Q: What does rev-vdW-DF2 give for an ordered monolayer of the thiol C11H24S (R-SH → RS* + ½ H2, R = undecyl) on pristine (100) facet of Cu (5.26 molecules per nm², 2 per cell) (remark: not checked against measurements)?
A: The work function of the uncoated surface is 4.81 eV.